{"formula": "trigonal Pt₃S₂Se₂Te₂", "sg": "#156", "case": "+1.5% uniaxial strain along [11-20]", "xc": "LAK", "D(E) averaged from about 0.2 eV below to about 0.2 eV above EF [states/eV per atom]": 0.205}
{"formula": "tetragonal Ni₄Hf₅Ge", "sg": "#123", "xc": "hybrid DFT (HSE06)", "D(E) averaged from about 0.2 eV below to about 0.2 eV above EF [states/eV per atom]": 0.502}
{"formula": "hexagonal MnTiAs", "sg": "#189", "case": "spins up-up-down", "xc": "v2-sregTM", "remark": "doubtful: the average over energy may be far from the value at the Fermi level itself, and can even change the other way", "D(E) averaged from about 0.2 eV below to about 0.2 eV above EF [states/eV per atom]": 0.571}
{"formula": "monoclinic Zn₂Mg", "sg": "#15", "case": "+1.5% biaxial strain in the (001) plane", "xc": "r²SCAN+D4", "D(E) averaged from about 0.2 eV below to about 0.2 eV above EF [states/eV per atom]": 0.251}
{"formula": "Ti3SeTe5", "sg": "P3m1", "case": "+1.5% shear strain between [1-100] and [11-20]", "xc": "mBEEF", "D(E) averaged from about 0.2 eV below to about 0.2 eV above EF [states/eV per atom]": 0.402}
{"formula": "rhombohedral Pb₄Ni₂Pt", "sg": "#166", "xc": "DFT (PBEsol)", "D(E) averaged from about 0.2 eV below to about 0.2 eV above EF [states/eV per atom]": 0.468}
{"formula": "triclinic CdZnSb₈", "sg": "#2", "xc": "DFT (r2SCAN)", "remark": "doubtful", "D(E) averaged from about 0.2 eV below to about 0.2 eV above EF [states/eV per atom]": 0.241}
{"formula": "tetragonal Nb₃Te₂", "sg": "#139", "case": "+1.5% uniaxial strain along [110], other dimensions held", "xc": "r²SCAN+D3(BJ)", "D(E) averaged from about 0.2 eV below to about 0.2 eV above EF [states/eV per atom]": 0.480, "E_strain [meV atom⁻¹]": 3.235, "σ (uniaxial, tension positive) [GPa]": 3.273}
{"formula": "tetragonal Co₄MoTa₅", "sg": "#123", "xc": "DFT (PBEsol)", "D(E) averaged from about 0.2 eV below to about 0.2 eV above EF [states/eV per atom]": 1.071}
{"formula": "rhombohedral Cu₃Mg₂Si", "sg": "#166", "xc": "DFT (PBEsol)", "D(E) averaged from about 0.2 eV below to about 0.2 eV above EF [states/eV per atom]": 0.254}
{"formula": "hexagonal ZrHf", "sg": "#187", "case": "+3% biaxial strain in the (0001) plane, other dimensions held", "xc": "DFT (r2SCAN)", "D(E) averaged from about 0.2 eV below to about 0.2 eV above EF [states/eV per atom]": 0.780, "average Fermi velocity [10⁵ m/s]": 3.863, "E_strain [meV atom⁻¹]": 29.04, "mean in-plane stress (negative in compression) [GPa]": 6.535}
{"formula": "tetragonal Ag₂BaAs₂", "sg": "#139", "xc": "hybrid DFT (HSE06)", "D(E) averaged from about 0.2 eV below to about 0.2 eV above EF [states/eV per atom]": 0.237}
{"formula": "tetragonal Au₅Hf₃", "sg": "#123", "xc": "DFT (r2SCAN)", "D(E) averaged from about 0.2 eV below to about 0.2 eV above EF [states/eV per atom]": 0.486}
{"formula": "rhombohedral Ga₃Rh₄Zr", "sg": "#166", "case": "+2% biaxial strain in the (0001) plane, other dimensions held", "xc": "BEEF-vdW", "D(E) averaged from about 0.2 eV below to about 0.2 eV above EF [states/eV per atom]": 0.613}
{"formula": "tetragonal Pd₆CrHf", "sg": "#123", "xc": "DFT (PBEsol)", "D(E) averaged from about 0.2 eV below to about 0.2 eV above EF [states/eV per atom]": 0.898, "degree of spin polarisation around EF [%]": 65.76, "highest spin magnetic moment among all atomic sites [μ_B]": 2.958, "MCA energy (positive for easy-axis anisotropy) [meV atom⁻¹]": -0.003, "E_MCA/V (easy axis positive) [MJ/m³]": -0.035, "orbital moment of the most magnetic element [μ_B]": 0.018}
{"formula": "hexagonal Sn₂Nb", "sg": "#181", "xc": "vdW-DF2", "D(E) averaged from about 0.2 eV below to about 0.2 eV above EF [states/eV per atom]": 0.571}